Calculated properties

Ag₃AlZn₃ (space group P6₃/m, hexagonal), (0001) slab, 11.1 Å film
functional: r2SCAN
remark: doubtful
work function: 4.60 eV

Co₃Fe₂ (space group I4/mmm, tetragonal), Co-site Ni (8-fold site), 1 in 15
functional: HSE06
density of states within about 0.4 eV of the Fermi level: 0.227 states/eV per atom
spin polarisation near the Fermi level: -14.91 %
net spin moment of the cell: 58.14 μB
largest spin moment on one atom: 3.257 μB

Ge₄VW (space group P4/mmm, tetragonal), (110) slab, 9.3 Å film
functional: PBEsol
magnetic moment: 0.13 μB per atom

Cu₂Zn₁₀Zr (space group P1̄, triclinic), Zn-site Mg (10-fold site), 1 in 20
functional: LDA
density of states within about 0.4 eV of the Fermi level: 0.297 states/eV per atom

F₅K₄Rb, film, in (110) orientation,, about 11 Å thick ({321} on the underlying cubic axes), with Tl for the outermost K
functional: PBEsol
calculated band gap: 4.82 eV

Al₃Nb₂Ni (space group P6₃/mmc, hexagonal)
functional: HSE06
remark: doubtful: it includes the strain energy of another functional's geometry
formation energy: -0.59 eV per atom

Ga₃Ti₂ (space group P4/m, tetragonal)
functional: BEEF-vdW
remark: doubtful: it includes the strain energy of another functional's geometry
formation energy: -0.43 eV per atom

I₆Rb₂Re (space group Fm3̄m, cubic), (111) slab, 6.5 Å film
functional: HSE12
remark: not the ground state
calculated band gap: 2.71 eV

GaMg₆Zn (space group C2/m, monoclinic)
functional: HSE06
density of states within about 0.4 eV of the Fermi level: 0.339 states/eV per atom

K₂O₆RuSc (space group Fm3̄m, cubic), Sc-site La, 1 in 4
functional: rev-vdW-DF2
remark: doubtful: it includes the strain energy of another functional's geometry
substitution energy: 2.44 eV

Pb₄S₄SeSn (space group Cm, monoclinic)
functional: r2SCAN+SOC
remark: doubtful: it includes the strain energy of another functional's geometry
formation energy: -0.53 eV per atom

Au₄SnSr (space group F4̄3m, cubic), Sr-site Ba, 1 in 4
functional: r2SCAN
substitution energy: 0.25 eV

GeLaTa (space group P4/nmm, tetragonal), (100) slab, 6.1 Å film
functional: HSEsol
remark: doubtful: it includes the strain energy of another functional's geometry
surface energy: 1.80 J/m²

Mg₂NiO₄Zn (space group Cmmm, orthorhombic)
functional: PBEsol+U
remark: not the ground state
largest spin moment on one atom: 1.723 μB
energy of mixing from Mg3NiO4 and Zn3NiO4 in the Cmmm structure: -7.036 meV/atom

MoNbSe₆W (space group Cm, monoclinic), nanosheet, 1 layer
functional: r2SCAN+D3(BJ)
mean distance to the nearest neighbour: 2.537 Å
height between the outermost atoms: 3.343 Å
lattice constant a: 3.371 Å
lattice constant b: 17.51 Å

HfZrAg2 (space group P4mm), (110) surface, 4.8 Å film
functional: r2SCAN+SOC
density of states within about 0.2 eV of the Fermi level: 1.095 states/eV per atom

O₃SnSr (space group Imma, orthorhombic), O-site P (4-fold site), 4.17% P
functional: r2SCAN
net spin moment of the cell: 1 μB
largest spin moment on one atom: 0.464 μB

P₃Pu₄Sb (space group Pm3̄m, cubic)
functional: r2SCAN
magnetic moment: 2.49 μB per atom

B5N3P2 (space group Imm2), Zn substituting for B (next to 4 N), 1 in 35
functional: AM05
remark: doubtful: it includes the strain energy of another functional's geometry
substitution energy: 1.05 eV

Cs2RbScF6 (space group Fm-3m), (110) surface, 9.9 Å film
functional: HSE06
surface energy: 0.28 J/m²

HfPtSr (space group P4/nmm, tetragonal)
functional: HSE06
density of states within about 0.2 eV of the Fermi level: 0.667 states/eV per atom

Fe₂Si (space group P3̄m1, trigonal), Fe-site Ir (next to 2 Fe and 6 Si), 1 in 24
functional: HSE06
remark: doubtful: it includes the strain energy of another functional's geometry
substitution energy: -1.75 eV

N₈Sc₅Ti₃ (space group R3̄m, rhombohedral), neutral N vacancy (next to 3 Sc and 3 Ti), 32-atom cell, from the pure elements
functional: MACE-MPA-0 (machine-learned potential)
formation energy: 3.81 eV

ScV₂ (space group I4/mmm, tetragonal), (110) slab, 4.5 Å film
functional: r2SCAN
work function: 2.82 eV

Ba2MgAu6Al (space group R-3m)
functional: PBEsol+SOC
density of states within about 0.4 eV of the Fermi level: 0.413 states/eV per atom

AgPtScZn (space group F4̄3m, cubic)
functional: HSE06
remark: doubtful: it includes the strain energy of another functional's geometry
formation energy: -0.69 eV per atom

Co₄CuGa₅ (space group P4/mmm, tetragonal)
functional: r2SCAN
magnetic moment: 0.20 μB per atom

Mn2Fe2PdNi5 (space group Pmmm)
functional: r2SCAN
magnetic moment: 1.68 μB per atom

Al₂Fe₃Si (space group P6₃/mmc, hexagonal), (101̄0) slab, 12.4 Å film
functional: HISS
magnetic moment: 1.20 μB per atom

Cl₆RbTl₂Y (space group R3, rhombohedral), neutral interstitial Y, 30-atom cell, from the pure elements
functional: HSE06
remark: doubtful: it includes the strain energy of another functional's geometry
formation energy: 0.78 eV

CS₄Sc₈ (space group R3̄m, rhombohedral)
functional: MACE-MPA-0 (machine-learned potential)
formation energy: -1.28 eV per atom

RuV₈ (space group I4/mmm, tetragonal), (101) slab, 8.4 Å film
functional: BLYP
density of states within about 0.2 eV of the Fermi level: 1.263 states/eV per atom